{"formula": "Li3Ag3Sn2", "sg": "No. 25", "case": "-1% biaxial strain in the (001) plane, indexed on the ordered cell", "xc": "GGA-PBEsol", "cell parameter a [Å]": 4.649, "b [Å]": 5.908, "unit-cell edge length c [Å]": 5.010}
{"formula": "L10 NiZn", "sg": "P4/mmm", "xc": "GGA-PBEsol", "density of states within about 0.2 eV of the Fermi energy [states/eV per atom]": 0.313}